Simulation summary

compound; symmetry; functional; shear modulus of elasticity [GPa]; Young's modulus E [GPa]
Al1 O4 V1; P-1, triclinic; r2SCAN meta-GGA; 104; 259
Al2 Cu1 O4; C2/m, monoclinic; r2SCAN+U+rVV10; 38; 101
CuZn9O10; P1; r2SCAN+U+rVV10; 36.4; 101
As4 Ba1 Fe4; Pmm2, orthorhombic; r2SCAN meta-GGA; 33; 83
K2Sr6CrTi4Os3O24; R-3m; r2SCAN+U; 113; 283
MnFe3B4; Pm; r2SCAN meta-GGA; 169; 403
F6 Hf1 V1; Fm-3m, cubic; r2SCAN meta-GGA; 36; 94
DyMnSi; P4/nmm; r2SCAN meta-GGA; 65; 157
BiInO3; P-1; r2SCAN meta-GGA; 40; 103
O3 Sb1 Y1; Pnma, orthorhombic; r2SCAN meta-GGA; 53; 136
Al2 Ga2 La1; I4/mmm, tetragonal; r2SCAN meta-GGA; 37; 96
Cs2 Ni1 O3; Pbcm, orthorhombic; r2SCAN meta-GGA; 7; 16
B10 H8 Mg1; C2/c, monoclinic; r2SCAN meta-GGA; 11; 28
Fe2 Mn1 O4; P3m1, trigonal; r2SCAN+U; 40; 107
ScTi₁₄FeC₁₅H; I-4m2, tetragonal; DFT (PBEsol); 170; 415
H3 Pr1; Pnnm, orthorhombic; DFT (PBEsol); 42; 108
B22 C4 Si3; P1, triclinic; r2SCAN meta-GGA; 194; 449
K3Mg3Mn2Zn7P9; P3m1; r2SCAN meta-GGA; 35; 86
Li5CoO4; P2/c; r2SCAN meta-GGA; 85; 204
FeTa3O6F6; R3m; r2SCAN+U+rVV10; 53; 129
Ga1 Ir2 Ta1; I4/mmm, tetragonal; DFT (PBEsol); 91.7; 248
Hf1 Mn1 N5 Ti4; P4/nmm, tetragonal; r2SCAN meta-GGA; 171; 411
Mn5 Nb1 Ru4; Cmmm, orthorhombic; r2SCAN meta-GGA; 78; 204
Cs1 Sb1 Sr1; P4/nmm, tetragonal; r2SCAN+rVV10; 7; 19